With scalar-relativistic r2SCAN, we obtain for a pair of neutral Sr and Pb atoms in vacuum (lowest-energy electronic state found) an energy gap between the two lowest electronic configurations found at 0.35 Å of 0.09 eV, an energy gap between the two lowest electronic configurations found at 0.5 Å of 0.48 eV, an energy gap between the two lowest electronic configurations found at 0.6 Å of 0.72 eV, an energy gap between the two lowest electronic configurations found at 0.7 Å of 0.23 eV, an energy gap between the two lowest electronic configurations found at 0.8 Å of 0.87 eV and an energy gap between the two lowest electronic configurations found at 1.4 Å of 0.97 eV. With LAK, we obtain for TiPtSi [Pnma] (r2SCAN structure, axes b < a < c) a specific Sharvin conductance, (111) plane of 0.0820 ×10¹⁵ S/m².